Relaxed structures from a DFT study of cyclo[CCH2CH2CCHCH2CHCH] adsorbed on Ir(100)

They can include metastable forms and reference structures, such as a clean host or a free molecule. Learned potentials proposed many of the starting structures, and made any amorphous part.

A slab (C8H9Ir80), relaxed in rev-vdW-DF2 with the first 48 atoms held:
97
Lattice="10.9144 0 0 0 10.9144 0 0 0 25" pbc="T T F"
Ir 0 0 6
Ir 2.729 0 6
Ir 5.457 0 6
Ir 8.186 0 6
Ir 0 2.729 6
Ir 2.729 2.729 6
Ir 5.457 2.729 6
Ir 8.186 2.729 6
Ir 0 5.457 6
Ir 2.729 5.457 6
Ir 5.457 5.457 6
Ir 8.186 5.457 6
Ir 0 8.186 6
Ir 2.729 8.186 6
Ir 5.457 8.186 6
Ir 8.186 8.186 6
Ir 1.364 1.364 7.929
Ir 4.093 1.364 7.929
Ir 6.822 1.364 7.929
Ir 9.55 1.364 7.929
Ir 1.364 4.093 7.929
Ir 4.093 4.093 7.929
Ir 6.822 4.093 7.929
Ir 9.55 4.093 7.929
Ir 1.364 6.822 7.929
Ir 4.093 6.822 7.929
Ir 6.822 6.822 7.929
Ir 9.55 6.822 7.929
Ir 1.364 9.55 7.929
Ir 4.093 9.55 7.929
Ir 6.822 9.55 7.929
Ir 9.55 9.55 7.929
Ir 0 0 9.859
Ir 2.729 0 9.859
Ir 5.457 0 9.859
Ir 8.186 0 9.859
Ir 0 2.729 9.859
Ir 2.729 2.729 9.859
Ir 5.457 2.729 9.859
Ir 8.186 2.729 9.859
Ir 0 5.457 9.859
Ir 2.729 5.457 9.859
Ir 5.457 5.457 9.859
Ir 8.186 5.457 9.859
Ir 0 8.186 9.859
Ir 2.729 8.186 9.859
Ir 5.457 8.186 9.859
Ir 8.186 8.186 9.859
Ir 1.351 1.363 11.84
Ir 4.087 1.359 11.812
Ir 6.817 1.356 11.825
Ir 1.37 4.074 11.82
Ir 4.099 4.084 11.804
Ir 6.815 4.085 11.8
Ir 9.56 4.086 11.813
Ir 1.383 6.844 11.798
Ir 4.106 6.833 11.803
Ir 6.825 6.826 11.811
Ir 9.556 6.831 11.803
Ir 6.827 9.547 11.833
Ir 1.355 9.559 11.834
Ir 4.094 9.557 11.81
Ir 9.542 1.372 11.857
Ir 9.539 9.547 11.854
Ir 2.727 0 13.641
Ir 2.73 2.727 13.645
Ir 5.438 2.73 13.634
Ir 0.101 5.48 13.595
Ir 2.777 5.459 13.612
Ir 5.466 5.455 13.625
Ir 2.74 8.191 13.637
Ir 5.448 8.18 13.64
Ir 5.451 10.911 13.64
Ir 10.91 0.008 13.664
Ir 8.134 2.762 13.7
Ir 8.273 5.443 13.729
Ir 8.164 8.124 13.741
Ir 10.89 8.161 13.704
Ir 8.171 10.91 13.665
Ir 10.874 2.784 13.753
C 8.596 4.053 15.275
C 8.701 6.764 15.278
C 10.15 7.071 15.529
C 9.98 3.578 15.608
C 0.197 5.923 15.649
H 1.18 6.314 15.95
H 9.896 2.665 16.229
H 6.699 4.387 16.25
H 10.302 7.874 16.276
C 7.756 4.644 16.413
C 10.834 4.602 16.369
H 6.871 6.66 16.441
C 7.885 6.233 16.466
H 0.895 4.141 16.59
H 8.061 4.211 17.384
H 10.35 4.803 17.351
H 8.357 6.542 17.415

A slab (C8H9Ir80), relaxed in rev-vdW-DF2 with the first 48 atoms held:
97
Lattice="10.9144 0 0 0 10.9144 0 0 0 25" pbc="T T F"
Ir 0 0 6
Ir 2.729 0 6
Ir 5.457 0 6
Ir 8.186 0 6
Ir 0 2.729 6
Ir 2.729 2.729 6
Ir 5.457 2.729 6
Ir 8.186 2.729 6
Ir 0 5.457 6
Ir 2.729 5.457 6
Ir 5.457 5.457 6
Ir 8.186 5.457 6
Ir 0 8.186 6
Ir 2.729 8.186 6
Ir 5.457 8.186 6
Ir 8.186 8.186 6
Ir 1.364 1.364 7.929
Ir 4.093 1.364 7.929
Ir 6.822 1.364 7.929
Ir 9.55 1.364 7.929
Ir 1.364 4.093 7.929
Ir 4.093 4.093 7.929
Ir 6.822 4.093 7.929
Ir 9.55 4.093 7.929
Ir 1.364 6.822 7.929
Ir 4.093 6.822 7.929
Ir 6.822 6.822 7.929
Ir 9.55 6.822 7.929
Ir 1.364 9.55 7.929
Ir 4.093 9.55 7.929
Ir 6.822 9.55 7.929
Ir 9.55 9.55 7.929
Ir 0 0 9.859
Ir 2.729 0 9.859
Ir 5.457 0 9.859
Ir 8.186 0 9.859
Ir 0 2.729 9.859
Ir 2.729 2.729 9.859
Ir 5.457 2.729 9.859
Ir 8.186 2.729 9.859
Ir 0 5.457 9.859
Ir 2.729 5.457 9.859
Ir 5.457 5.457 9.859
Ir 8.186 5.457 9.859
Ir 0 8.186 9.859
Ir 2.729 8.186 9.859
Ir 5.457 8.186 9.859
Ir 8.186 8.186 9.859
Ir 1.371 1.344 11.829
Ir 4.085 1.364 11.821
Ir 6.803 1.38 11.825
Ir 9.546 1.362 11.805
Ir 1.358 4.097 11.819
Ir 4.103 4.1 11.816
Ir 6.824 4.096 11.807
Ir 9.54 4.101 11.802
Ir 1.383 6.803 11.835
Ir 4.093 6.824 11.817
Ir 6.827 6.827 11.797
Ir 9.559 6.822 11.801
Ir 1.375 9.537 11.829
Ir 4.071 9.567 11.846
Ir 6.818 9.556 11.804
Ir 9.563 9.553 11.811
Ir 8.194 2.732 13.633
Ir 5.505 5.498 13.623
Ir 8.195 5.463 13.628
Ir 10.895 5.465 13.638
Ir 0.001 8.162 13.633
Ir 5.468 8.189 13.633
Ir 8.191 8.183 13.63
Ir 5.489 10.902 13.63
Ir 8.18 10.909 13.628
Ir 5.506 2.725 13.688
Ir 10.874 2.688 13.681
Ir 2.733 8.156 13.659
Ir 10.861 10.863 13.653
Ir 2.798 0.007 13.797
Ir 2.606 2.72 13.776
Ir 2.806 5.448 13.766
C 1.161 2.143 15.242
C 2.988 4.104 15.336
C 3.942 2.971 15.402
H 5.051 3.386 15.375
C 1.566 0.733 15.499
C 2.969 0.549 15.873
H 0.842 0.041 15.974
C 3.839 1.742 16.332
H 1.353 5.148 16.253
C 1.958 4.249 16.443
H 4.862 1.357 16.465
C 1.051 3 16.514
H 3.187 10.558 16.451
H 0.003 3.307 16.652
H 3.492 2.047 17.339
H 1.313 2.377 17.385
H 2.481 4.409 17.402

A slab (C8H9Ir80), relaxed in rev-vdW-DF2 with the first 48 atoms held:
97
Lattice="10.9144 0 0 0 10.9144 0 0 0 25" pbc="T T F"
Ir 0 0 6
Ir 2.729 0 6
Ir 5.457 0 6
Ir 8.186 0 6
Ir 0 2.729 6
Ir 2.729 2.729 6
Ir 5.457 2.729 6
Ir 8.186 2.729 6
Ir 0 5.457 6
Ir 2.729 5.457 6
Ir 5.457 5.457 6
Ir 8.186 5.457 6
Ir 0 8.186 6
Ir 2.729 8.186 6
Ir 5.457 8.186 6
Ir 8.186 8.186 6
Ir 1.364 1.364 7.929
Ir 4.093 1.364 7.929
Ir 6.822 1.364 7.929
Ir 9.55 1.364 7.929
Ir 1.364 4.093 7.929
Ir 4.093 4.093 7.929
Ir 6.822 4.093 7.929
Ir 9.55 4.093 7.929
Ir 1.364 6.822 7.929
Ir 4.093 6.822 7.929
Ir 6.822 6.822 7.929
Ir 9.55 6.822 7.929
Ir 1.364 9.55 7.929
Ir 4.093 9.55 7.929
Ir 6.822 9.55 7.929
Ir 9.55 9.55 7.929
Ir 0 0 9.859
Ir 2.729 0 9.859
Ir 5.457 0 9.859
Ir 8.186 0 9.859
Ir 0 2.729 9.859
Ir 2.729 2.729 9.859
Ir 5.457 2.729 9.859
Ir 8.186 2.729 9.859
Ir 0 5.457 9.859
Ir 2.729 5.457 9.859
Ir 5.457 5.457 9.859
Ir 8.186 5.457 9.859
Ir 0 8.186 9.859
Ir 2.729 8.186 9.859
Ir 5.457 8.186 9.859
Ir 8.186 8.186 9.859
Ir 9.554 1.346 11.841
Ir 1.353 1.377 11.818
Ir 4.097 1.377 11.809
Ir 1.356 4.113 11.805
Ir 4.096 4.082 11.831
Ir 6.815 4.079 11.832
Ir 9.551 4.078 11.824
Ir 1.357 6.837 11.803
Ir 4.1 6.823 11.801
Ir 6.826 6.813 11.809
Ir 9.545 6.825 11.806
Ir 4.103 9.54 11.793
Ir 6.836 9.542 11.82
Ir 1.36 9.559 11.815
Ir 9.558 9.555 11.829
Ir 6.813 1.357 11.851
Ir 8.165 2.723 13.649
Ir 2.728 5.508 13.615
Ir 5.46 5.46 13.644
Ir 8.181 5.458 13.638
Ir 10.906 5.484 13.629
Ir 0.009 8.185 13.64
Ir 2.733 8.195 13.621
Ir 5.46 8.162 13.629
Ir 8.192 8.179 13.638
Ir 2.78 0.062 13.715
Ir 5.403 2.687 13.747
Ir 2.712 2.833 13.697
Ir 10.821 2.765 13.7
Ir 5.445 10.854 13.686
Ir 8.202 10.898 13.66
Ir 0.072 10.903 13.764
C 4.189 0.39 15.275
C 1.483 0.572 15.252
C 1.438 2.057 15.332
H 0.376 2.507 15.548
C 4.712 1.761 15.614
C 2.465 2.987 15.796
H 2.055 3.954 16.108
H 5.654 1.628 16.18
H 3.74 9.414 16.211
C 3.566 10.483 16.406
C 3.778 2.636 16.458
C 1.995 10.732 16.488
H 1.496 9.755 16.551
H 4.292 3.584 16.682
H 1.744 0.382 17.402
H 3.597 2.138 17.434
H 4.036 10.73 17.376

A slab (C8H9Ir80), relaxed in rev-vdW-DF2 with the first 48 atoms held:
97
Lattice="10.9144 0 0 0 10.9144 0 0 0 25" pbc="T T F"
Ir 0 0 6
Ir 2.729 0 6
Ir 5.457 0 6
Ir 8.186 0 6
Ir 0 2.729 6
Ir 2.729 2.729 6
Ir 5.457 2.729 6
Ir 8.186 2.729 6
Ir 0 5.457 6
Ir 2.729 5.457 6
Ir 5.457 5.457 6
Ir 8.186 5.457 6
Ir 0 8.186 6
Ir 2.729 8.186 6
Ir 5.457 8.186 6
Ir 8.186 8.186 6
Ir 1.364 1.364 7.929
Ir 4.093 1.364 7.929
Ir 6.822 1.364 7.929
Ir 9.55 1.364 7.929
Ir 1.364 4.093 7.929
Ir 4.093 4.093 7.929
Ir 6.822 4.093 7.929
Ir 9.55 4.093 7.929
Ir 1.364 6.822 7.929
Ir 4.093 6.822 7.929
Ir 6.822 6.822 7.929
Ir 9.55 6.822 7.929
Ir 1.364 9.55 7.929
Ir 4.093 9.55 7.929
Ir 6.822 9.55 7.929
Ir 9.55 9.55 7.929
Ir 0 0 9.859
Ir 2.729 0 9.859
Ir 5.457 0 9.859
Ir 8.186 0 9.859
Ir 0 2.729 9.859
Ir 2.729 2.729 9.859
Ir 5.457 2.729 9.859
Ir 8.186 2.729 9.859
Ir 0 5.457 9.859
Ir 2.729 5.457 9.859
Ir 5.457 5.457 9.859
Ir 8.186 5.457 9.859
Ir 0 8.186 9.859
Ir 2.729 8.186 9.859
Ir 5.457 8.186 9.859
Ir 8.186 8.186 9.859
Ir 9.572 1.348 11.846
Ir 1.354 1.378 11.829
Ir 4.08 1.361 11.811
Ir 6.825 1.359 11.804
Ir 1.346 4.111 11.835
Ir 4.084 4.093 11.801
Ir 6.816 4.088 11.797
Ir 9.55 4.09 11.817
Ir 1.37 6.818 11.819
Ir 4.103 6.813 11.802
Ir 6.819 6.818 11.807
Ir 9.54 6.814 11.816
Ir 6.84 9.535 11.825
Ir 1.358 9.57 11.829
Ir 4.097 9.552 11.806
Ir 9.558 9.551 11.821
Ir 5.463 0.005 13.628
Ir 8.153 0.012 13.63
Ir 5.452 2.732 13.63
Ir 8.175 2.726 13.633
Ir 2.728 2.753 13.633
Ir 2.748 5.449 13.638
Ir 8.138 5.417 13.623
Ir 5.448 5.452 13.628
Ir 5.449 8.182 13.633
Ir 2.782 0.052 13.653
Ir 10.91 2.758 13.659
Ir 2.769 8.227 13.682
Ir 8.137 8.189 13.688
Ir 10.837 5.467 13.765
Ir 0.123 8.195 13.776
Ir 10.845 10.908 13.797
C 1.567 8.774 15.242
C 10.657 6.81 15.335
H 8.593 7.526 15.374
C 9.703 7.942 15.402
C 1.161 10.184 15.499
C 10.672 10.366 15.873
H 1.883 10.876 15.975
H 1.387 5.772 16.244
C 9.803 9.172 16.331
C 0.775 6.665 16.44
H 10.452 0.356 16.452
C 1.675 7.919 16.516
H 8.779 9.556 16.464
H 2.724 7.619 16.662
H 10.149 8.868 17.34
H 0.255 6.496 17.4
H 1.402 8.542 17.385

A slab (C8H9Ir80), relaxed in rev-vdW-DF2 with the first 48 atoms held:
97
Lattice="10.9144 0 0 0 10.9144 0 0 0 25" pbc="T T F"
Ir 0 0 6
Ir 2.729 0 6
Ir 5.457 0 6
Ir 8.186 0 6
Ir 0 2.729 6
Ir 2.729 2.729 6
Ir 5.457 2.729 6
Ir 8.186 2.729 6
Ir 0 5.457 6
Ir 2.729 5.457 6
Ir 5.457 5.457 6
Ir 8.186 5.457 6
Ir 0 8.186 6
Ir 2.729 8.186 6
Ir 5.457 8.186 6
Ir 8.186 8.186 6
Ir 1.364 1.364 7.929
Ir 4.093 1.364 7.929
Ir 6.822 1.364 7.929
Ir 9.55 1.364 7.929
Ir 1.364 4.093 7.929
Ir 4.093 4.093 7.929
Ir 6.822 4.093 7.929
Ir 9.55 4.093 7.929
Ir 1.364 6.822 7.929
Ir 4.093 6.822 7.929
Ir 6.822 6.822 7.929
Ir 9.55 6.822 7.929
Ir 1.364 9.55 7.929
Ir 4.093 9.55 7.929
Ir 6.822 9.55 7.929
Ir 9.55 9.55 7.929
Ir 0 0 9.859
Ir 2.729 0 9.859
Ir 5.457 0 9.859
Ir 8.186 0 9.859
Ir 0 2.729 9.859
Ir 2.729 2.729 9.859
Ir 5.457 2.729 9.859
Ir 8.186 2.729 9.859
Ir 0 5.457 9.859
Ir 2.729 5.457 9.859
Ir 5.457 5.457 9.859
Ir 8.186 5.457 9.859
Ir 0 8.186 9.859
Ir 2.729 8.186 9.859
Ir 5.457 8.186 9.859
Ir 8.186 8.186 9.859
Ir 1.345 1.376 11.831
Ir 4.091 1.361 11.806
Ir 6.821 1.364 11.823
Ir 9.532 1.37 11.836
Ir 1.374 4.096 11.816
Ir 4.101 4.087 11.803
Ir 6.825 4.085 11.808
Ir 9.565 4.087 11.823
Ir 1.366 6.831 11.824
Ir 4.098 6.829 11.801
Ir 6.819 6.829 11.802
Ir 9.564 6.825 11.801
Ir 9.541 9.545 11.845
Ir 1.356 9.552 11.826
Ir 4.093 9.558 11.805
Ir 6.821 9.555 11.827
Ir 5.45 0.003 13.636
Ir 2.755 2.724 13.632
Ir 5.452 2.735 13.636
Ir 2.771 5.459 13.622
Ir 5.46 5.46 13.621
Ir 2.744 8.192 13.634
Ir 5.44 8.185 13.633
Ir 2.73 10.91 13.637
Ir 10.91 10.903 13.645
Ir 8.171 0.013 13.659
Ir 0.037 2.654 13.714
Ir 8.158 2.774 13.737
Ir 8.246 5.499 13.703
Ir 8.148 8.159 13.717
Ir 10.88 8.159 13.695
Ir 0.086 5.429 13.763
C 8.713 4.147 15.23
C 10.194 4.121 15.341
C 8.655 6.853 15.277
H 10.612 2.988 15.48
C 10.07 7.295 15.555
C 0.222 6.275 15.745
H 1.183 6.732 16.01
H 6.868 4.3 16.321
H 10.1 8.135 16.275
C 7.899 4.667 16.418
C 10.887 4.936 16.44
C 7.859 6.264 16.445
H 6.807 6.579 16.371
H 0.947 4.486 16.68
H 8.299 4.278 17.372
H 10.3 5.004 17.374
H 8.258 6.636 17.406
